Simulation summary

| crystal | symmetry | method | remark | min(E_non-FM) − E_FM [meV per magnetic atom] |
|---|---|---|---|---|
| BaCaZn | P4/nmm | r2SCAN meta-GGA | the magnetic order is undecided | 2 |
| rhombohedral gallium titanium oxide (Ga₄Ti₇O₁₆) | R3̄m | r2SCAN meta-GGA | the magnetic order is undecided | -14 |
| Sr16Co7PtMo8O48 | P-1 | r²SCAN+U | the magnetic order is undecided | -8 |
| rhombohedral nickel cobalt oxide (Ni₁₀Co₅O₁₆) | R3̄m | r²SCAN+U | the magnetic order is undecided | -89 |
| SrCa2Ni3Ir3 | C2 | r2SCAN meta-GGA | the magnetic order is undecided | 1 |
| Ba2MnO3 | Pnma | r²SCAN+U | - | -27 |
| monoclinic manganese boride (MnB₃) | C2/m | r2SCAN meta-GGA | - | -111 |
| tetragonal silver bismuth oxide (Ag₂BiO₄) | I4₁/a | r2SCAN meta-GGA | the magnetic order is undecided | 1 |
| Ba2Fe2O5 | Cccm | r²SCAN+U | - | -269 |
| tetragonal calcium protactinium antimonide (CaPaSb₂) | I4₁/amd | r2SCAN meta-GGA | - | 47 |
| Mg8CdMo15O32 | Cm | r²SCAN+U | - | -187 |
| orthorhombic potassium gadolinium hydride (KGdH₄) | Pnma | r2SCAN meta-GGA | - | -5 |
| Ta37Se30 | Pm | r²SCAN+rVV10 | the magnetic order is undecided | -3 |
| orthorhombic yttrium cobalt vanadium oxide (Y₆CoV₅O₂₄) | F222 | r²SCAN+U | the magnetic order is undecided | 0.0 |
| monoclinic As₁₆Ba₇CuFe₈O₄₄ | Pm | r²SCAN+U | the magnetic order is undecided | -161 |
| SnV2Br6 | C2/m | r²SCAN+rVV10 | - | -105 |